Calculated properties

Task: estimate the r2SCAN+rVV10 result for C₁₃H₁₆O₂ [P2₁].
Answer: electron effective mass for density of states calculations 8.0 m₀, conduction-band effective DOS at 300 K 5.7e+20 cm⁻³, energy difference between the first and second conduction bands 0.00 eV, hole effective mass 6.3 m₀, mdh* 7.6 m₀ and effective DOS Nv (T = 300 K) 5.3e+20 cm⁻³

Task: estimate the r²SCAN result for AgTeSe₂ [I4/mmm].
Answer: bare intraband plasma frequency ħω_p 7.22 eV, ħω of the lowest plasmon 3.38 eV, width of the transparency window above the plasmon 0.00 eV, −Re(ε)/Im(ε) at a wavelength of 633 nm 4.3, αs (opaque sample) 13 % and daylight transmission at 10 nm thickness 46 %

Task: estimate the r2SCAN+rVV10 result for HfInS₂ [P3m1].
Answer: absorptive part of the interband relative permittivity at 0.5 eV 18, absorptive part of the interband relative permittivity at 0.75 eV 30, absorptive part of the interband relative permittivity at 1 eV 14, absorptive part of the interband relative permittivity at 1.25 eV 5.7, absorptive part of the interband relative permittivity at 1.5 eV 2.6 and absorptive part of the interband relative permittivity at 2 eV 2.1

Task: estimate the r²SCAN result for Zr₄C₂AsS [P6̄m2].
Answer: average Zr Bader charge 1.81 e, average C Bader charge -2.19 e, average As Bader charge -1.44 e and average S Bader charge -1.42 e